We ran DFT-PBEsol on CuAl2-type Zr₂Ni and found that its D(E) averaged from about 0.2 eV below to about 0.2 eV above EF is 1.099 states/eV per atom.
When Si₇C [Amm2] (-1.2% (001) biaxial strain) is calculated with PET-OMat-S (machine-learned potential), the cell volume per atom is 17.4 Å³/atom.
When the iron nickel boride FeNiB [Fmmm] (-3% (010) biaxial strain) is calculated with optB88-vdW, the D(E) averaged from about 0.2 eV below to about 0.2 eV above EF is 0.853 states/eV per atom, the near-EF spin polarization is -9.79 % and the largest atomic spin magnetic moment is 1.572 Bohr magnetons.
When RuSi (ruthenium monosilicide) [P6₃/mmc] is calculated with DFT-PBE, the density ρ is 6.250 g cm⁻³, the avg. NN distance rNN is 2.350 Å, the cell parameter a is 4.070 Å, the c lattice constant is 4.784 Å and the minimum nearest-neighbour distance for Ru is 2.350 Å. Experimentally, RuSi (cubic, T^4, P213) has a density of 8.3 g/cm³.
We ran SevenNet-l3i5 (machine-learned potential) on the lead zirconium hafnium oxide Pb₂ZrHfO₆ [Cm] and found that its lowest Γ-point phonon frequency excluding acoustic modes (imaginary reported as negative) is 31.89 cm^-1.
We ran r2SCAN+rVV10 on SnSeTe [P3̄m1] and found that its D(E) averaged from about 0.2 eV below to about 0.2 eV above EF is 0.430 states/eV per atom.
We ran rev-vdW-DF2 on Ge₄S₂SeTe [Pm] (+1% (001) biaxial strain) and found that its maximum distance from Ge to its first-shell neighbors is 2.805 Å and its ε⊥ (normal to the (001) plane) is -0.534 %.
When A15 Mo₃Al [Pm3̄n] is calculated with DFT-PBEsol (remark: doubtful: it includes the strain energy of another functional's geometry), the formation energy is -0.24 eV/atom.
We ran DFT (LDA) on ScIn2AlO6 [Cm] (+1% biaxial strain in the (010) plane) and found that its conduction-band effective mass is 0.32 m₀.
We ran rSCAN on the lead hafnium titanium oxide Pb₂HfTiO₆ [P4/mmm] (remark: doubtful: it includes the strain energy of another functional's geometry) and found that its formation energy is -2.70 eV/atom.
When LiNbCl₆ (lithium hexachloroniobate) [R3̄] (uniaxial [0001] strain of -1.6%) is calculated with DFT (LDA), the harmonic mean of the directional hole effective masses is 0.908 m₀.
We ran MACE-MPA-0 (machine-learned potential) on the Ru-Co-Pt-Al compound Ru₂Co₂PtAl₅ [P4mm] and found that its bulk modulus K is 193 GPa.
We ran GFN1-xTB (tight binding) on the indium gallium phosphide InGaP₂ [P3m1] (under biaxial strain of +1.6% in the (0001) plane, other dimensions fixed) and found that its strain energy Es is 6.063 meV/atom and its average in-plane stress (tensile positive) is 2.437 GPa.
When the barium zirconium titanium oxide Ba₂ZrTiO₆ [P4/mmm] (uniaxial [001] strain of +3%) is calculated with DFT-r2SCAN, the cell parameter a is 4.090 Å, the c lattice constant is 8.410 Å, the density ρ is 6.015 g cm⁻³, the avg. NN distance rNN is 2.194 Å, the distance from oxygen to the closest atom in its first coordination shell is 1.994 Å and the maximum distance from O to its first-shell neighbors is 2.211 Å.
We ran MACE-MPA-0 (machine-learned potential) on Mg₂TiGeO₆ [R3] (uniaxial [0001] strain of -0.8%) and found that its strain energy Es is 0.480 meV/atom and its uniaxial tensile stress (negative in compression) is -1.857 GPa.
We ran GLLB-SC on InGaSSe [P3m1] (-3% biaxial strain in the (0001) plane) (remark: doubtful) and found that its conduction-band effective mass is 0.18 m₀.